{"formula": "one Cs atom on free-standing monolayer h-BN with a single N vacancy", "case": "where it lands from above, in a periodic sheet of 71 atoms", "xc": "HSE06+rVV10 on r2SCAN+rVV10 geometries", "highest occupied level relative to vacuum on the atom side [eV]": -2.99, "lowest unoccupied level relative to vacuum on the atom side [eV]": -0.99}
{"formula": "single Ti atom on freestanding monolayer 1H-MoS2 with a V_Mo defect", "case": "landing site, 80 atoms in the sheet supercell", "xc": "r2SCAN+rVV10", "highest occupied level relative to vacuum on the atom side [eV]": -6.05, "lowest unoccupied level relative to vacuum on the atom side [eV]": -5.76}
{"formula": "one Bi atom on free-standing monolayer 1H-MoS2 with O in place of one S of the upper face", "case": "where it lands from above, in a periodic sheet of 81 atoms", "xc": "HSE06+rVV10 on r2SCAN+rVV10 geometries", "highest occupied level relative to vacuum on the atom side [eV]": -5.37, "lowest unoccupied level relative to vacuum on the atom side [eV]": -4.28}
{"formula": "one Sb atom on free-standing monolayer 1H-WSe2 with one Se vacancy in the upper face", "case": "where it lands from above, in a periodic sheet of 80 atoms", "xc": "r2SCAN+rVV10", "highest occupied level relative to vacuum on the atom side [eV]": -5.30, "lowest unoccupied level relative to vacuum on the atom side [eV]": -5.11}